Si3N4 (amorphous), reaction Si-N + H2 → Si-H + H-N of one molecule with one Si-N bond, lowest found in a search over such bonds; PBE0-D3(BJ) on r2SCAN+rVV10 geometries (remark: barely checked against measurements; a learned potential made the glass; probably about 0.2 eV too low, to judge by coupled cluster on molecules); TS energy (relative to the isolated molecule and bare glass): 1.36 eV
β-WB (Cmcm); LAK (remark: not checked against measurements); ρ₀λ product along a (constant mean free path approximation): 9.13 ×10⁻¹⁶ Ω m²; ρ₀λ product along b (constant mean free path approximation): 7.65 ×10⁻¹⁶ Ω m²; product of bulk resistivity and electron mean free path for current along c, with constant mean free path: 5.72 ×10⁻¹⁶ Ω m²; ρλ averaged over directions at constant λ: 7.23 ×10⁻¹⁶ Ω m²
Ir (Fm-3m, no. 225), He interstitial (He_i), under 1 bar of He, if no compound forms; PBEsol on rescaled r2SCAN geometries (remark: not checked against measurements); common logarithm of the equilibrium He-to-host atom ratio in solid solution at 100 °C: -94.1; common logarithm of the equilibrium He-to-host atom ratio in solid solution at 400 °C: -54.4; common logarithm of the equilibrium He-to-host atom ratio in solid solution at 800 °C: -36.0
molybdenite (MoS2) (P6_3/mmc, no. 194), Au interstitial (Au_i), with the pure elements as reservoirs; HSE06 hybrid DFT (remark: a lower state may be missing; not checked against measurements); defect formation energy with EF halfway between the VBM and CBM: 2.64 eV; lowest-formation-energy charge state at midgap: 1 e; formation energy in the +1 charge state with the Fermi level at the valence band maximum: 1.92 eV; formation energy in the -1 charge state with the Fermi level at the valence band maximum: 4.49 eV
gaseous phosphorus trichloride (PCl3), Cl atom (bonded to P; one of 3 alike), isolated molecule; PBEsol ΔSCF on r2SCAN+rVV10 geometries; Cl 2p3/2 binding energy (referenced to the vacuum level, calibrated to one measured line): 206.38 eV; ΔBE(Cl 2p3/2) vs. Cl bonded to H in HCl(g): -1.01 eV
CCHCHCHC* → CHCHC* + CHC* on Si-terminated TaSi2(10-12); r2SCAN+rVV10//rev-vdW-DF2 (remark: the same calculation in rev-vdW-DF2 missed its lab check; the surface itself rearranges); Ea from the adsorbed reactant: 0.86 eV
the reaction Nb(CH3)2* → Nb(CH3)* + CH3* on Si-terminated NbSi2(10-12); harmonic transition-state theory on rev-vdW-DF2 (remark: this method missed its lab check on barriers); log10(k_rev/s⁻¹) at 300 °C, per site at unit coverages: 7.1
NH3* → NH2* + H* on Mo(110) already carrying 1.7 × 10¹⁴ C6H6/cm², 1.75 nm² cell; optB88-vdW//rev-vdW-DF2 (remark: not checked against measurements); ΔE of reaction with adsorbates at infinite separation: -1.01 eV
4H-SiC, Si-site Al (Al_Si), 4H polytype, hexagonal (h) Si site, charge -1; r2SCAN meta-GGA; Al displacement from the ideal lattice site: 0.00 Å
an O vacancy holding two H in amorphous InGaZnO4; HSE06 hybrid DFT (remark: a learned potential made the glass; not checked against measurements); SD over sites of the vacancy-filling reaction energy per H atom, H2 gas as source, charge 0 before and 0 after filling, EF = E_CBM: 0.18 eV; SD over sites of the vacancy-filling reaction energy per H atom, H2 gas as source, charge +2 before and 0 after filling, EF = E_CBM: 0.23 eV
c-Si, O–vacancy complex (O_i–V_Si), net spin 1 μB at charge +1 and 0 μB at charge 0; DD-r2SCAN (remark: a lower electronic state was found; such values missed their lab check); photon energy of vertical emission on electron capture at charge +1, if radiative: 0.76 eV; E_abs for hole photoemission to the valence band from q = +1 (vertical): 0.39 eV
wurtzite ZnO with titanium substituted on 4.17% of cation sites and a compensating cation-vacancy concentration of 4.17% of cation sites, stress-free, one quasi-random Zn44Ti2O48 cell, single domain; r2SCAN meta-GGA (remark: the same calculation in r2SCAN+rVV10 missed its lab check); piezoelectric charge constant d33: 14.0 pm/V; piezoelectric charge constant d31: -6.7 pm/V; piezoelectric charge constant d15: -12.5 pm/V; clamped-film piezoelectric coefficient d33,f along c: 7.11 pm/V
OH-terminated amorphous Al2O3 (7.2 OH nm⁻²), reaction [C2H3O2]* + Mo(MeCp)(CO)2(NO) → [C2H3O2]Mo(MeCp)(CO)(NO)* + CO (Mo(MeCp)(CO)2(NO) = dicarbonyl(methylcyclopentadienyl)(nitrosyl)molybdenum) at a full inhibitor layer of acetic acid (bound by AcOH + OH* → C2H3O2* + H2O; 5.4 per nm²), 1.11 nm² cell; optB88-vdW//r2SCAN+rVV10 (remark: not checked against measurements; one patch of a glass that a learned potential made; the reference layer relaxed to a lower form; the slab has a lower form); E(adsorbed products) − E(separated reactants): 0.53 eV; net reaction energy with reactants and products at infinite separation: 0.66 eV
MoSi2 (I4/mmm, no. 139), free-standing 0.68 nm thick (110) film, 3 atomic layers, 300 K, current along [1-1-1], by projection on atomic spheres; r2SCAN meta-GGA; proportion of the total ballistic conductance G_bal on the Mo and Si atoms of plane 1 from the top: 45.6 %; proportion of the total ballistic conductance G_bal on the Mo and Si atoms of plane 2 from the top: 8.9 %; proportion of the total ballistic conductance G_bal on the Mo and Si atoms of plane 3 from the top: 45.5 %
gaseous PH2(SMe)⁻, doublet, anion of: (methanethiolato)phosphine; ωB97X-D3(BJ) (remark: the ion is at best metastable); ZPE correction: 1.454 eV; lowest harmonic vibrational wavenumber: 56 cm⁻¹; maximum harmonic vibrational wavenumber: 3091 cm⁻¹
aqueous [Zn(NH3)5]²⁺, trigonal bipyramidal, singlet; ωB97M-V/SMD//B3LYP-D4 with no outer waters; E_HOMO: -10.129 eV; LUMO energy (may be a diffuse state): 0.687 eV; solvation free energy (continuum model): -801.1 kJ mol⁻¹; μ (center-of-mass origin): 0.20 D